{"compound": "ZnWN2", "space_group": "P63/mmc", "system": "(0001) surface", "method": "r2SCAN meta-GGA", "remark": "may be polar", "surface energy [J/m2]": 1.9}
{"compound": "trigonal Si3O3(PO4)2", "space_group": "P-3c1", "system": "(10-10) slab", "method": "r2SCAN+rVV10", "surface energy [J/m2]": 1.6}